Calculated properties

YbBiBr6 (R3)
functional: r2SCAN+rVV10
energy above hull: 1 meV/atom
cohesive energy: 3.05 eV/atom
density: 5.29 g/cm³
formation energy with spin-orbit coupling: -1.303 eV/atom

C17H15NO5 (P-1)
functional: r2SCAN+rVV10 shifted to the HSE06 gap
refractive index at 589 nm (at 19° from a): 1.59
refractive index at 589 nm (at 55° from b): 1.82
refractive index at 589 nm (at 33° from c): 2.04

baghdadite (Ca3ZrSi2O9)
functional: HSE06 hybrid DFT
computed least direct gap: 6.46 eV
computed band gap with spin-orbit coupling: 6.33 eV

NaRh2O4 (Pnma)
functional: r2SCAN meta-GGA
computed band gap: 0.00 eV

arsenopyrite-type RuSbS
functional: r2SCAN shifted to the HSE06 gap
computed onset above band gap: 0.22 eV
onset of direct absorption at 10 per μm: 1.88 eV
direct absorption at 589 nm: 23 per μm
efficiency of an ideal solar cell 0.5 μm thick by direct absorption: 23.9 %

CaNiIrGe2 (I-4m2), 193Ir nuclear gamma resonance (NGR) spectrum
functional: r2SCAN meta-GGA
isomer shift against Ir metal (Ir): -0.10 mm/s

ordered Au3Ga0.5Al0.5 (I4/mmm)
functional: r2SCAN meta-GGA
interband ε2 (3 eV): 10
interband ε2 (5 eV): 4.8

TbWO4Br (P-1)
functional: r2SCAN meta-GGA
formation energy: -2.75 eV/atom

C10H6N2O4 (P-1)
functional: r2SCAN+rVV10
energy above hull: 511 meV/atom
cohesive energy: 5.15 eV/atom
density: 1.69 g/cm³

TlHgScF6 (P312)
functional: HSE06 hybrid DFT
computed band gap: 4.23 eV

Pd21Ge8 (I41/a)
functional: r2SCAN meta-GGA
mean Bader charge (Pd): -0.19 e
mean Bader charge (Ge): 0.49 e

Eu2GeB2O8 (Pbcn)
functional: r2SCAN meta-GGA
field gradient Vzz (Ge): -5.34 ×10²¹ V/m²
field gradient's asymmetry (Ge): 0.31
quadrupole coupling size (Ge): 25.3 MHz
highest NQR line (Ge): 4.18 MHz
field gradient Vzz (B): -0.52 ×10²¹ V/m²
field gradient's asymmetry (B): 0.40

C24H32Cl4N8O2Pt (P-1)
functional: r2SCAN+rVV10
computed least direct gap: 1.97 eV
computed band gap with spin-orbit coupling: 2.01 eV

C6H4Br2O2S (Cc)
functional: r2SCAN+rVV10 shifted to the HSE06 gap
onset of direct absorption at 1 per μm: 4.16 eV
computed onset above band gap: 0.17 eV
onset of direct absorption at 10 per μm: 4.34 eV
direct absorption at 589 nm: 0.00 per μm
efficiency of an ideal solar cell 0.5 μm thick by direct absorption: 0.0 %

ordered Mg0.5Zn0.5S (P-4m2)
functional: r2SCAN meta-GGA
quadrupole coupling size (Zn): 2.42 MHz
highest NQR line (Zn): 0.727 MHz
field gradient Vzz (S): -4.41 ×10²¹ V/m²
field gradient's asymmetry (S): 0.97
quadrupole coupling size (S): 7.40 MHz
highest NQR line (S): 4.24 MHz

PtTe2Br (C2/m)
functional: r2SCAN+rVV10
volume: 27.6 Å³/atom

La6Ru2RhAu (R3)
functional: r2SCAN meta-GGA
states at Fermi level with spin-orbit coupling: 0.54 per eV per atom

MnCr3Se8 (R-3m)
functional: r2SCAN+rVV10
bulk modulus: 43 GPa

ordered Sr2.5Ca2.5Sb3 (Amm2)
functional: r2SCAN+rVV10
nearest neighbours (Ca–Sb): 3.13 Å
nearest neighbours (Sr–Sb): 3.21 Å

Pd9InBi2 (P4/mmm)
functional: r2SCAN meta-GGA
permittivity at 633 nm (ε1): -8.4
permittivity at 633 nm (ε2): 36

Nb5ZnSb2 (I4/mcm)
functional: r2SCAN meta-GGA
width of hyperbolic range: 0.00 eV
mean interband ε2 from 800 to 2500 nm: 44

Rb2TcCl6 (I4/mmm)
functional: r2SCAN+rVV10
hole mass (in the ab plane): 1.7 m_e

BaCaAuTe3 (Cmcm)
functional: r2SCAN+rVV10
mean Bader basin volume (Ba): 27.9 Å³
mean Bader basin volume (Ca): 14.4 Å³
mean Bader basin volume (Au): 26.4 Å³
mean Bader basin volume (Te): 41.3 Å³

ordered Mg0.2Hg0.8Te (I-4m2)
functional: r2SCAN+rVV10
field gradient Vzz (Mg): 0.22 ×10²¹ V/m²
field gradient's asymmetry (Mg): 0.00
quadrupole coupling size (Mg): 1.07 MHz
highest NQR line (Mg): 0.321 MHz